Calculated properties

When a Ga atom (bonded to 4 O at 1.82 to 1.85 Å) in amorphous InGaZnO4 of low density (5.53 g/cm³) (defect-free, quenched sample 8) is calculated with r2SCAN with semicore states (remark: such values missed their lab check; a learned potential made the glass), the quadrupole coupling C_Q of ⁷¹Ga is -8.4 MHz.